Computed values

| Compound | Symmetry | Theory | Formation energy per atom [eV per atom] | expt. |
|---|---|---|---|---|
| In₂Ru₈TiSc₅ | No. 10 | MACE-MPA-0 (machine-learned potential) | -0.44 | - |
| cesium hexachlorocerate(IV) (Cs₂CeCl₆) | No. 164 | SG4 | -2.00 | Cs2CeCl6 (phase not stated): formation enthalpy -2.2733 eV/atom (298 K) |
| ZnBe₂SSe₂ | No. 36 | PBEsol | -0.82 | - |
| Bi₂In₃AgAu₃ | No. 20 | r2SCAN | -0.10 | - |
| Ba2TlNbO6 | I4/m | PBEsol | -2.45 | - |
| Al₆CuPtCo | No. 99 | PBEsol | -0.34 | - |
| orthorhombic cadmium stannate | - | SevenNet-l3i5 (machine-learned potential) | -1.32 | - |
| PdPt4Ni3 | I4/mmm | BEEF-vdW | -0.07 | - |
| In₄PAs₂Sb | No. 115 | MACE-MPA-0 (machine-learned potential) | -0.20 | - |
| Ag3Sn4 | P-3m1 | RPA@r2SCAN | 0.15 | - |
| CsLuCdS3 | Cmcm | MACE-MPA-0 (machine-learned potential) | -1.41 | - |
| Ga₂Fe₆N | No. 225 | r2SCAN | -0.04 | - |